| formula | space group | case | functional | substitution energy [eV] |
|---|---|---|---|---|
| Ge8Si5C3 | Cm | P(Si) defect (site 1 of 5), substitution level 1/15 | DFT-r2SCAN | 0.19 |